{"compound": "In2NSb", "space_group": "R3m, #160", "method": "PET-OMAD-S (machine-learned potential)", "volume [Å³/atom]": 23.7}
{"compound": "In4Ga2P3As3", "space_group": "P3m1, #156", "system": "3 GPa", "method": "DFT-r2SCAN", "volume [Å³/atom]": 24.2}